Calculated properties

Si_1 on Pt(111) was studied in transition-state theory on RPBE with r2SCAN+rVV10's prefactor (remark: the same calculation in r2SCAN+rVV10 missed its lab check on barriers), where its rate per path of hopping in the easiest direction (25 °C) equals 1.5e+07 s⁻¹, its rate per path of hopping in the easiest direction (100 °C) equals 1.9e+08 s⁻¹, its rate per path of hopping in the easiest direction (250 °C) equals 3.6e+09 s⁻¹ and its rate per path of hopping in the easiest direction (400 °C) equals 1.8e+10 s⁻¹. Within transition-state theory on PBEsol, one adsorbed Au atom on a (0001)-oriented Ti substrate compressed by 3% along both in-plane directions (remark: not checked against measurements; the program warned about an electronic state; the clean slab's structure differs between functionals) is found to have a rate per path of hopping in the easiest direction (25 °C) of 4.2e+10 s⁻¹. a single P adatom on Al(111) was studied in transition-state theory on PBEsol with r2SCAN+rVV10's prefactor (remark: the same calculation in r2SCAN+rVV10 missed its lab check on barriers), where its rate per path of hopping in the easiest direction (25 °C) equals 1.3e+07 s⁻¹, its rate per path of hopping in the easiest direction (100 °C) equals 1.8e+08 s⁻¹, its rate per path of hopping in the easiest direction (250 °C) equals 3.5e+09 s⁻¹ and its rate per path of hopping in the easiest direction (400 °C) equals 1.8e+10 s⁻¹. a single Co adatom on Cu(100) with Pt in a quarter of its top layer was studied in transition-state theory on r2SCAN+rVV10 (remark: not checked against measurements; the added element's arrangement is assumed), where its rate per path of hopping in the easiest direction (25 °C) equals 34 s⁻¹, its rate per path of hopping in the easiest direction (100 °C) equals 5600 s⁻¹, its rate per path of hopping in the easiest direction (250 °C) equals 1.9e+06 s⁻¹ and its rate per path of hopping in the easiest direction (400 °C) equals 4.8e+07 s⁻¹.